First-principles data

Q: What does r2SCAN give for the W_C defect in cubic diamond (C) (defect charge -1, spin magnetic moment 1 μB) (remark: rough, as its electronic state depends on the k-points)?
A: The distance from W to C (the 4 nearest C) is 1.87 Å.